{"compound": "NbMo2CrN4", "space_group": "P3m1", "system": "P3m1 order with 14% unlike pairs", "method": "SevenNet-0 (machine-learned potential)", "E − E(P3m1 order, 9% unlike pairs) [meV atom⁻¹]": -18.91}